formula & symmetry & case & functional & remark & isotropic hyperfine constant a(²⁹Si) [MHz] & anisotropic part b of the silicon-29 hyperfine interaction (where A∥ = a + 2b) [MHz] \\
\hline
diamond cubic Si & Fd-3m & defect pair of interstitial silicon and substitutional bismuth (Si(i)–Bi(Si)), charge 0, spin 1/2, about Cs symmetry, nucleus: Si with 4 Si at 2.35 to 2.43 Å, 3.24 Å from the atom with the most spin, mean of 2 alike & hybrid DFT (HSE06) & the isotropic part lacks core polarization & -78.1 & -1.62 \\
4H-SiC & P63mc & substitutional gold impurity at the silicon site (Au(Si)), 4H polytype, charge -2, spin 1/2, on the hexagonal site of Si, about Cs symmetry, nucleus: Si with 4 C at 1.80 to 1.90 Å, 3.12 Å from the atom with the most spin, mean of 2 alike & r2SCAN on HSE06 geometries & the isotropic part lacks core polarization & -10.5 & -0.79 \\